compound & space group & case & functional & remark & result \\
\hline
CaNiSi$_2$Zn & I-4m2 & - & r2SCAN & - & mass density 4.534 g/cm³; mean nearest-neighbour (NN) spacing 2.528 angstrom; lattice constant a 4.011 angstrom; cell length c 10.03 angstrom; mean bond length between the Zn site and its 4 nearest neighbours 2.399 angstrom \\
SnGeP2 & I-42d & - & LDA & doubtful: it includes the strain energy of another functional's geometry & formation energy from the elements 0.15 eV/atom \\
ordered HfTe$_{0.25}$Se$_{0.75}$ & C2 & - & optB88-vdW & doubtful: it includes the strain energy of another functional's geometry & formation energy from the elements -1.00 eV/atom \\
Al$_2$InNP$_2$ & Cm & - & LDA & doubtful: the gap is so narrow that the bands may be crossed or inverted & calculated minimum vertical band gap 0.093 eV \\
Ni$_2$Si$_2$TaTi & Amm2 & - & rVV10 & - & calculated bandgap 0.00 eV \\
AgPdY$_2$ & Fm-3m & - & BEEF-vdW & - & V/N 23.2 A^3/atom \\
ordered Cs$_{1.5}$Rb$_{0.5}$LiP & Pm & ε_[100] = +1.5%, uniaxial & AM05 & - & calculated bandgap 0.94 eV \\
phi-AgIn$_2$ & I4/mcm & (110) biaxial strain, ε = -3% & PBEsol & doubtful & strain energy per atom 6.516 meV atom⁻¹ \\
BaCoO$_2$ & Cmcm & - & r2SCAN+rVV10 & - & largest atomic spin magnetic moment 0.924 μB \\
Cr$_4$Mg & P-1 & - & HSE06 & - & V/N 12.5 A^3/atom \\
ordered Rb$_{0.5}$Li$_{0.5}$HI$_2$ & I222 & - & HSE06 & - & formation energy from the elements -0.80 eV/atom \\
GaIr$_2$Mg & Fm-3m & - & HSE06 & without LO-TO splitting & highest optical phonon frequency at Γ 353 cm^-1 \\
SrMg5Bi4 & P-3m1 & - & PBEsol & - & elastic stiffness coefficient c$_{44}$ 17.07 GPa; Poisson's ratio (Voigt–Reuss–Hill average) 0.297; polycrystalline longitudinal elastic wave velocity v$_l$ 3.245 km/s; aggregate shear-wave velocity V$_S$ 1.742 km/s; elastic Debye temperature θ$_D$ 187.6 K \\
InLaOY$_2$ & P4/mmm & - & SevenNet-l3i5 (machine-learned potential) & - & bulk modulus B 84 GPa \\
Ba$_2$Br$_5$SbSr$_2$ & Immm & - & PET-OMat-S+D3(BJ) (machine-learned potential) & - & V/N 38.1 A^3/atom \\
CoNiSn$_2$ & P-3m1 & - & LDA & - & formation energy from the elements -0.23 eV/atom \\
MgZn3Se4 & R3m & - & PET-OMat-S (machine-learned potential) & - & V/N 24.4 A^3/atom \\
K$_3$SSc$_3$Se$_2$Te$_3$ & Cm & +1.6% axial strain along [100] at fixed cross-section & PBEsol & - & minimum optical phonon frequency ω$_{min}$ at the Γ point (imaginary modes negative) 79.40 cm^-1 \\
Br$_2$I$_2$InPbTl & Cm & - & r2SCAN & - & formation energy from the elements -0.93 eV/atom \\
Ca2PoTe & P4/mmm & - & HSE06 & - & calculated bandgap 2.20 eV \\
SbTe3 & P4/mmm & - & PBEsol & - & lattice constant a 4.411 angstrom; cell length c 6.330 angstrom; mass density 6.803 g/cm³; mean nearest-neighbour (NN) spacing 3.119 angstrom \\
cupric oxide (CuO) & P3m1 & - & vdW-DF-cx & - & DOS within ~0.4 eV of E$_F$ 1.110 states/eV per atom \\
Zn3SSe2 & I-4m2 & +0.8% biaxial strain in the (001) plane & Stillinger-Weber (force field) & - & strain energy per atom 0.847 meV atom⁻¹; average of the two in-plane principal stresses (tension taken as positive) 0.763 GPa \\
In$_3$Ni$_2$Zr & P6/mmm & - & PBEsol & - & formation energy from the elements -0.04 eV/atom \\